Simulation summary

InAu2Sb [P1]
functional: rev-vdW-DF2
density of states within about 0.4 eV of the Fermi energy: 0.397 states/eV per atom

OsRe [Pmma]
functional: DFT (r2SCAN)
density of states within about 0.4 eV of the Fermi energy: 0.638 states/eV per atom
polycrystalline shear modulus in the Voigt-Reuss-Hill approximation: 247.7 GPa
Young's modulus (Voigt–Reuss–Hill average): 621.0 GPa
Γ-point frequency of the computational cell's topmost phonon branch: 199.9 1/cm
alloy formation energy referenced to the P63/mmc phases of rhenium and osmium: -103.0 meV per atom
VRH Poisson's ratio: 0.253